Simulation summary

crystal; symmetry; method; remark; result
intermetallic NbZn16; Cmcm, orthorhombic; RPBE//rev-vdW-DF2; not checked against measurements; "ΔGf(200 °C), harmonic approximation -0.020 eV atom⁻¹; ΔGf(300 °C), harmonic approximation -0.018 eV atom⁻¹; ΔGf(400 °C), harmonic approximation -0.016 eV atom⁻¹"
MoCl3; C2/c; r2SCAN+rVV10//rev-vdW-DF2; "not checked against measurements; open d shells are described poorly without a U"; "Gibbs free energy of formation at 200 °C from solid Mo and Cl2 gas at 1 bar (harmonic approximation) -0.941 eV atom⁻¹; Gibbs free energy of formation at 300 °C from solid Mo and Cl2 gas at 1 bar (harmonic approximation) -0.880 eV atom⁻¹; Gibbs free energy of formation at 400 °C from solid Mo and Cl2 gas at 1 bar (harmonic approximation) -0.820 eV atom⁻¹"
niobium phosphide (Nb5P3); Pnma, orthorhombic; rev-vdW-DF2; not checked against measurements; "ΔGf at T = 200 °C (harmonic, reference states: solid Nb, black P) -0.881 eV atom⁻¹; ΔGf at T = 300 °C (harmonic, reference states: solid Nb, black P) -0.875 eV atom⁻¹; ΔGf at T = 400 °C (harmonic, reference states: solid Nb, black P) -0.869 eV atom⁻¹"
titanium bromide (TiBr2); P-3m1, trigonal; optB88-vdW//rev-vdW-DF2; "not checked against measurements; has imaginary modes; open d shells are described poorly without a U"; "Gibbs free energy of formation at 200 °C from solid Ti and Br2 gas at 1 bar (harmonic approximation) -1.069 eV atom⁻¹; Gibbs free energy of formation at 300 °C from solid Ti and Br2 gas at 1 bar (harmonic approximation) -1.014 eV atom⁻¹; Gibbs free energy of formation at 400 °C from solid Ti and Br2 gas at 1 bar (harmonic approximation) -0.960 eV atom⁻¹"
B20 PdAl; -; r2SCAN+rVV10//rev-vdW-DF2; "not checked against measurements; counts from a falsely ferromagnetic state of an element"; "ΔGf(200 °C), harmonic approximation -0.906 eV atom⁻¹; ΔGf(300 °C), harmonic approximation -0.903 eV atom⁻¹; ΔGf(400 °C), harmonic approximation -0.900 eV atom⁻¹"
copper phosphide (CuP10); P-1, triclinic; rev-vdW-DF2; not checked against measurements; "ΔGf at T = 200 °C (harmonic, reference states: solid Cu, black P) -0.049 eV atom⁻¹; ΔGf at T = 300 °C (harmonic, reference states: solid Cu, black P) -0.048 eV atom⁻¹; ΔGf at T = 400 °C (harmonic, reference states: solid Cu, black P) -0.047 eV atom⁻¹"
nickel silicide (Ni3Si2); Cmcm, orthorhombic; RPBE//rev-vdW-DF2; not checked against measurements; "ΔGf(200 °C), harmonic approximation -0.503 eV atom⁻¹; ΔGf(300 °C), harmonic approximation -0.506 eV atom⁻¹; ΔGf(400 °C), harmonic approximation -0.508 eV atom⁻¹"
zirconium boride (ZrB12); Fm-3m, cubic; r2SCAN+rVV10//rev-vdW-DF2; not checked against measurements; "ΔGf(200 °C), harmonic approximation -0.245 eV atom⁻¹; ΔGf(300 °C), harmonic approximation -0.246 eV atom⁻¹; ΔGf(400 °C), harmonic approximation -0.248 eV atom⁻¹"
ZnBr2; I41/acd; r2SCAN+rVV10//rev-vdW-DF2; not checked against measurements; "Gibbs free energy of formation at 200 °C from solid Zn and Br2 gas at 1 bar (harmonic approximation) -0.957 eV atom⁻¹; Gibbs free energy of formation at 300 °C from solid Zn and Br2 gas at 1 bar (harmonic approximation) -0.906 eV atom⁻¹; Gibbs free energy of formation at 400 °C from solid Zn and Br2 gas at 1 bar (harmonic approximation) -0.856 eV atom⁻¹"
molybdenum phosphide (MoP); P-6m2, hexagonal; optB88-vdW//rev-vdW-DF2; not checked against measurements; "ΔGf at T = 200 °C (harmonic, reference states: solid Mo, black P) -0.610 eV atom⁻¹; ΔGf at T = 300 °C (harmonic, reference states: solid Mo, black P) -0.604 eV atom⁻¹; ΔGf at T = 400 °C (harmonic, reference states: solid Mo, black P) -0.599 eV atom⁻¹"
niobium chloride (NbCl4); C2/m, monoclinic; rev-vdW-DF2; not checked against measurements; "Gibbs free energy of formation at 200 °C from solid Nb and Cl2 gas at 1 bar (harmonic approximation) -1.143 eV atom⁻¹; Gibbs free energy of formation at 300 °C from solid Nb and Cl2 gas at 1 bar (harmonic approximation) -1.079 eV atom⁻¹; Gibbs free energy of formation at 400 °C from solid Nb and Cl2 gas at 1 bar (harmonic approximation) -1.016 eV atom⁻¹"
gamma′-Ni3Al; Pm-3m; r2SCAN+rVV10//rev-vdW-DF2; not checked against measurements; "ΔGf(200 °C), harmonic approximation -0.413 eV atom⁻¹; ΔGf(300 °C), harmonic approximation -0.412 eV atom⁻¹; ΔGf(400 °C), harmonic approximation -0.410 eV atom⁻¹"
D022 VAl3; -; RPBE//rev-vdW-DF2; not checked against measurements; "ΔGf(200 °C), harmonic approximation -0.242 eV atom⁻¹; ΔGf(300 °C), harmonic approximation -0.234 eV atom⁻¹; ΔGf(400 °C), harmonic approximation -0.226 eV atom⁻¹"
titanium bromide (TiBr4); Pa-3, cubic; rev-vdW-DF2; not checked against measurements; "Gibbs free energy of formation at 200 °C from solid Ti and Br2 gas at 1 bar (harmonic approximation) -1.160 eV atom⁻¹; Gibbs free energy of formation at 300 °C from solid Ti and Br2 gas at 1 bar (harmonic approximation) -1.105 eV atom⁻¹; Gibbs free energy of formation at 400 °C from solid Ti and Br2 gas at 1 bar (harmonic approximation) -1.051 eV atom⁻¹"
CdI2-type VI2; -; r2SCAN+rVV10//rev-vdW-DF2; "not checked against measurements; open d shells are described poorly without a U"; "Gibbs free energy of formation at 200 °C from solid V and I2 gas at 1 bar (harmonic approximation) -0.846 eV atom⁻¹; Gibbs free energy of formation at 300 °C from solid V and I2 gas at 1 bar (harmonic approximation) -0.792 eV atom⁻¹; Gibbs free energy of formation at 400 °C from solid V and I2 gas at 1 bar (harmonic approximation) -0.738 eV atom⁻¹"
intermetallic Co2Al5; P63/mmc, hexagonal; optB88-vdW//rev-vdW-DF2; not checked against measurements; "ΔGf(200 °C), harmonic approximation -0.449 eV atom⁻¹; ΔGf(300 °C), harmonic approximation -0.444 eV atom⁻¹; ΔGf(400 °C), harmonic approximation -0.439 eV atom⁻¹"
tantalum chloride (TaCl4); C2/m, monoclinic; rev-vdW-DF2; not checked against measurements; "Gibbs free energy of formation at 200 °C from solid Ta and Cl2 gas at 1 bar (harmonic approximation) -1.154 eV atom⁻¹; Gibbs free energy of formation at 300 °C from solid Ta and Cl2 gas at 1 bar (harmonic approximation) -1.090 eV atom⁻¹; Gibbs free energy of formation at 400 °C from solid Ta and Cl2 gas at 1 bar (harmonic approximation) -1.027 eV atom⁻¹"
niobium fluoride (NbF5); C2/m, monoclinic; r2SCAN+rVV10//rev-vdW-DF2; "not checked against measurements; has imaginary modes"; "Gibbs free energy of formation at 200 °C from solid Nb and F2 gas at 1 bar (harmonic approximation) -3.035 eV atom⁻¹; Gibbs free energy of formation at 300 °C from solid Nb and F2 gas at 1 bar (harmonic approximation) -2.972 eV atom⁻¹; Gibbs free energy of formation at 400 °C from solid Nb and F2 gas at 1 bar (harmonic approximation) -2.910 eV atom⁻¹"
VCl3; R-3; optB88-vdW//rev-vdW-DF2; "not checked against measurements; has imaginary modes; open d shells are described poorly without a U"; "Gibbs free energy of formation at 200 °C from solid V and Cl2 gas at 1 bar (harmonic approximation) -1.206 eV atom⁻¹; Gibbs free energy of formation at 300 °C from solid V and Cl2 gas at 1 bar (harmonic approximation) -1.147 eV atom⁻¹; Gibbs free energy of formation at 400 °C from solid V and Cl2 gas at 1 bar (harmonic approximation) -1.089 eV atom⁻¹"
ruthenium phosphide (RuP3); P-1, triclinic; RPBE//rev-vdW-DF2; not checked against measurements; "ΔGf at T = 200 °C (harmonic, reference states: solid Ru, black P) -0.498 eV atom⁻¹; ΔGf at T = 300 °C (harmonic, reference states: solid Ru, black P) -0.491 eV atom⁻¹; ΔGf at T = 400 °C (harmonic, reference states: solid Ru, black P) -0.485 eV atom⁻¹"
intermetallic Ru2Al3; I4/mmm, tetragonal; r2SCAN+rVV10//rev-vdW-DF2; not checked against measurements; "ΔGf(200 °C), harmonic approximation -0.731 eV atom⁻¹; ΔGf(300 °C), harmonic approximation -0.727 eV atom⁻¹; ΔGf(400 °C), harmonic approximation -0.722 eV atom⁻¹"
TaF5; C2/m; RPBE//rev-vdW-DF2; "not checked against measurements; has imaginary modes"; "Gibbs free energy of formation at 200 °C from solid Ta and F2 gas at 1 bar (harmonic approximation) -2.809 eV atom⁻¹; Gibbs free energy of formation at 300 °C from solid Ta and F2 gas at 1 bar (harmonic approximation) -2.746 eV atom⁻¹; Gibbs free energy of formation at 400 °C from solid Ta and F2 gas at 1 bar (harmonic approximation) -2.683 eV atom⁻¹"
intermetallic Hf4Al3; P6/mmm, hexagonal; optB88-vdW//rev-vdW-DF2; not checked against measurements; "ΔGf(200 °C), harmonic approximation -0.365 eV atom⁻¹; ΔGf(300 °C), harmonic approximation -0.361 eV atom⁻¹; ΔGf(400 °C), harmonic approximation -0.357 eV atom⁻¹"
SiB3; Imma; rev-vdW-DF2; not checked against measurements; "ΔGf(200 °C), harmonic approximation -0.041 eV atom⁻¹; ΔGf(300 °C), harmonic approximation -0.041 eV atom⁻¹; ΔGf(400 °C), harmonic approximation -0.041 eV atom⁻¹"
intermetallic RhZn13; C2/m, monoclinic; rev-vdW-DF2; not checked against measurements; "ΔGf(200 °C), harmonic approximation -0.117 eV atom⁻¹; ΔGf(300 °C), harmonic approximation -0.116 eV atom⁻¹; ΔGf(400 °C), harmonic approximation -0.115 eV atom⁻¹"
IrF3; R-3c; r2SCAN+rVV10//rev-vdW-DF2; not checked against measurements; "Gibbs free energy of formation at 200 °C from solid Ir and F2 gas at 1 bar (harmonic approximation) -1.226 eV atom⁻¹; Gibbs free energy of formation at 300 °C from solid Ir and F2 gas at 1 bar (harmonic approximation) -1.163 eV atom⁻¹; Gibbs free energy of formation at 400 °C from solid Ir and F2 gas at 1 bar (harmonic approximation) -1.100 eV atom⁻¹"
tantalum boride (Ta3B2); P4/mbm, tetragonal; RPBE//rev-vdW-DF2; not checked against measurements; "ΔGf(200 °C), harmonic approximation -0.659 eV atom⁻¹; ΔGf(300 °C), harmonic approximation -0.655 eV atom⁻¹; ΔGf(400 °C), harmonic approximation -0.650 eV atom⁻¹"
zinc phosphide (ZnP4); P41212, tetragonal; rev-vdW-DF2; not checked against measurements; "ΔGf at T = 200 °C (harmonic, reference states: solid Zn, black P) -0.117 eV atom⁻¹; ΔGf at T = 300 °C (harmonic, reference states: solid Zn, black P) -0.117 eV atom⁻¹; ΔGf at T = 400 °C (harmonic, reference states: solid Zn, black P) -0.118 eV atom⁻¹"
VO3; C2/m; optB88-vdW//rev-vdW-DF2; "not checked against measurements; has imaginary modes; open d shells are described poorly without a U"; "Gibbs free energy of formation at 200 °C from solid V and O2 gas at 1 bar (harmonic approximation) -1.825 eV atom⁻¹; Gibbs free energy of formation at 300 °C from solid V and O2 gas at 1 bar (harmonic approximation) -1.762 eV atom⁻¹; Gibbs free energy of formation at 400 °C from solid V and O2 gas at 1 bar (harmonic approximation) -1.700 eV atom⁻¹"
intermetallic RuZn3; I4/mmm, tetragonal; RPBE//rev-vdW-DF2; not checked against measurements; "ΔGf(200 °C), harmonic approximation -0.095 eV atom⁻¹; ΔGf(300 °C), harmonic approximation -0.091 eV atom⁻¹; ΔGf(400 °C), harmonic approximation -0.086 eV atom⁻¹"
CrB-type VB; Cmcm, orthorhombic; r2SCAN+rVV10//rev-vdW-DF2; not checked against measurements; "ΔGf(200 °C), harmonic approximation -0.901 eV atom⁻¹; ΔGf(300 °C), harmonic approximation -0.894 eV atom⁻¹; ΔGf(400 °C), harmonic approximation -0.887 eV atom⁻¹"
scandium chloride (Sc5Cl8); C2/m, monoclinic; optB88-vdW//rev-vdW-DF2; "not checked against measurements; has imaginary modes; open d shells are described poorly without a U"; "Gibbs free energy of formation at 200 °C from solid Sc and Cl2 gas at 1 bar (harmonic approximation) -1.791 eV atom⁻¹; Gibbs free energy of formation at 300 °C from solid Sc and Cl2 gas at 1 bar (harmonic approximation) -1.742 eV atom⁻¹; Gibbs free energy of formation at 400 °C from solid Sc and Cl2 gas at 1 bar (harmonic approximation) -1.694 eV atom⁻¹"